{"formula": "the reaction CH3CH(CH3)CH3* → CH3CH(CH2)CH3* + H* on Al-terminated D023-ZrAl3(110)", "xc": "RPBE//rev-vdW-DF2", "remark": "not checked against measurements", "surface reaction energy ΔE, each adsorbate in its own cell [eV]": 0.38}
{"formula": "clean C54-TiSi2(001)", "case": "Cl atom (in Cl2MoO; bonded to Mo, and to Ti of the surface; Cl-Mo 2.41 Å, Cl-surface Ti 2.46 Å) of reacted MoOCl4 (split into Cl2Mo (on Si and Ti), O (on Si and Ti) and 2 × Cl (on Ti)), adsorption density 0.64 nm⁻²", "xc": "r²SCAN ΔSCF on r²SCAN+rVV10 geometries", "remark": "its lab check passed, but had no case like this; the thin slab distorts; the surface is metastable, as it has a lower form; other products may be lower", "Cl 2p3/2 BE (vs. EF, one-point calibration to experiment) [eV]": 198.98}
{"formula": "hexagonal HfB2 (hafnium diboride)", "sg": "P6/mmm, #191", "case": "Pt diffusing by the vacancy mechanism, at a Hf lattice site with a paired Hf vacancy, rich limits bounded by the pure elements or by spontaneously forming vacancies, no competing compounds included", "xc": "RPBE on r²SCAN geometries", "remark": "the same calculation in r2SCAN missed its lab check; may not be converged with the cell's size; an upper bound; diffusion in real samples may be far faster", "diffusion activation energy at the equilibrium vacancy concentration under Hf-rich conditions [eV]": 8.52, "diffusion activation energy at the equilibrium vacancy concentration under B-rich conditions [eV]": 5.58}
{"formula": "reaction in which H2O2 in water oxidizes the germanium–silicon bond of the SiGe model cluster Ge(SiH3)(OH)2-SiH3", "case": "multi-step oxidation in 1 M etchant, no added explicit water molecules", "xc": "DLPNO-CCSD(T)/CBS//B3LYP-D4 plus ωB97M-V/SMD solvation", "remark": "this method missed its lab check", "G(Int3) − G(separated reactants), bond broken, nothing in its place, 25 °C [kJ mol⁻¹]": 33.1, "Gibbs energy of the fourth transition state relative to the separated reactants (Ge-O forms, O-O breaks and H transfer, 25 °C) [kJ/mol]": 74.7, "Gibbs free energy change from the separated reactants to the product complex at 25 °C [kJ mol⁻¹]": -456.2}
{"formula": "wurtzite gallium nitride", "sg": "P6_3mc, #186", "case": "defect pair of N-site As and a H interstitial, charge 0, spin 1/2, about Cs symmetry, nucleus: N with 4 Ga at 1.94 to 1.95 Å, 4.82 Å from the atom with the most spin, mean of 2 alike", "xc": "r²SCAN on HSE06 geometries", "remark": "this charge is never the stable one", "¹⁴N nuclear quadrupole coupling constant [MHz]": -0.12, "∫(ρ↑ − ρ↓) dV over the atom's Voronoi cell [electrons]": 0.006}
{"formula": "orthorhombic NiAl3 (nickel trialuminide)", "sg": "Pnma, #62", "case": "cementite structure with lattice parameters c < a < b, shear on the (010) plane in the [001] direction, remaining stresses relaxed to zero", "xc": "PBEsol", "Cauchy shear stress at 1.4% shear strain [GPa]": 1.23, "Cauchy shear stress at 3.5% shear strain [GPa]": 3.04, "Cauchy shear stress at 7% shear strain [GPa]": 5.66, "Cauchy shear stress at 10.5% shear strain [GPa]": 7.41, "Cauchy shear stress at 14% shear strain [GPa]": 8.75, "Cauchy shear stress at 15.8% shear strain [GPa]": 9.12}
{"formula": "Si2Cl6 adsorbed on Ge(100)-(2×1), with one OH and one H on each dimer, and every OH on the same side of the row", "case": "coverage 0.78 per nm², intact", "xc": "r²SCAN+rVV10", "remark": "partly dissociated, with a bond stretched by over 18%", "Bader charge on the adsorbate (net, positive for electron loss) [e]": 0.02, "adsorption-induced change in vacuum level, ΔE_vac [eV]": 0.70}
{"formula": "single Al adatom on a free-standing pristine 1T-ZrS2 monolayer", "xc": "rev-vdW-DF2 on r²SCAN+rVV10 geometries", "remark": "not checked against measurements; may not be converged", "trans-sheet penetration energy barrier measured from the deepest adsorption or binding site [eV]": 2.79}
{"formula": "bare (10-10) face of AlN", "case": "F atom (bonded to C; F-C 1.33 Å) of intact adsorbed octafluorocyclobutane, adsorption density 1.08 nm⁻²", "xc": "r²SCAN ΔSCF on r²SCAN+rVV10 geometries", "remark": "its lab check passed, but had no case like this; less sure, as electrons probably drifted into a level that the hole pulls down", "F 1s binding energy (referenced to the vacuum level of the adsorbate-free surface, calibrated to one measured line) [eV]": 694.28}
{"formula": "monoclinic hafnium oxide", "case": "defect pair of O-site N and O-site N, first O site 3-coordinate by Hf, mean 2.08 Å, second O site 3-coordinate by Hf, mean 2.08 Å, spin-only moments 1 μB (charge +3) and 2 μB (charge +2), charge +2 in a higher-lying local minimum", "xc": "HISS", "remark": "it has rearranged away from the named sites; the host also self-traps holes; such values missed their lab check", "0 K emission peak width (FWHM) for capture of a VBM hole by the +2 charge state [eV]": 0.63}
{"formula": "non-crystalline InGaZnO4 formed by cooling at 3 kelvin per picosecond", "case": "Ga atom (bonded to 4 O at 1.82 to 1.88 Å) (the higher in coupling of 2 such), pristine structure from quench run 6", "xc": "r²SCAN with semicore states", "remark": "such values missed their lab check; a learned potential made the glass", "C_Q (e²qQ/h) of ⁷¹Ga [MHz]": 24.8}
{"formula": "extra cobalt atom in a bond-switched, ordinary-density glassy SiO2 model", "case": "-1 charge state, Fermi level at the middle of the gap, averaged over supercells using the most stable site in each", "xc": "PBEsol on r²SCAN geometries", "remark": "not checked against measurements; the glass is a bond-switching model", "dissolution energy relative to bulk Co [eV]": 5.64, "E_sol vs. isolated Co atom [eV]": -0.18}